Computed values

Stillinger-Weber (force field) run on Cd3S2Se in P3m1, -3% biaxial strain in the (0001) plane, other dimensions held finished: strain energy Es = 21.95 meV/atom, direction-averaged in-plane stress σip (positive for tension) = -4.778 GPa
PBEsol run on InGaO₃ in R3c, rhombohedral, +3% equibiaxial strain in (0001), other strain components zero finished: strain energy Es = 26.70 meV/atom, direction-averaged in-plane stress σip (positive for tension) = 12.46 GPa
PBEsol run on gamma-H₂CdO₂, uniaxial [100] strain of +1% finished: strain energy Es = 0.111 meV/atom, longitudinal stress in uniaxial tension (+) or compression (−) = 0.409 GPa
PBE run on Sc₄InN₅ in I4/mmm, tetragonal, +1.5% biaxial strain parallel to (001) finished: strain energy Es = 5.809 meV/atom, direction-averaged in-plane stress σip (positive for tension) = 5.226 GPa